First-principles data

Q: What does PBEsol on HSE06 geometries give for a Ge–Zn defect pair (Ge_Si–Zn_Si) in Si-I (charge -1, spin 1/2, about Cs symmetry, nucleus: Si with 3 Si at 2.33 to 2.36 Å and 1 Zn at 2.35 Å, 3.88 Å from the atom with the most spin, mean of 2 alike) (remark: sensitive to the k-mesh)?
A: The N↑ − N↓ in the atom's Voronoi cell is 0.030 electrons.